We ran SOGGA on Ba1 Pb4 Se5 [No. 71] (remark: doubtful: it includes the strain energy of another functional's geometry) and found that its formation energy is -0.8 eV per atom.

When Li3 Na1 S2 Se2 Zr1 [No. 35] is calculated with DFT-LDA, the formation energy is -1.3 eV per atom.

When Ca3Ag2Sn [P4/mmm] is calculated with rMS-RPBEl, the formation energy is -0.4 eV per atom.

When Mo1 Nb2 Se8 W1 [No. 25] is calculated with r2SCAN+D3(BJ), the formation energy is -0.8 eV per atom.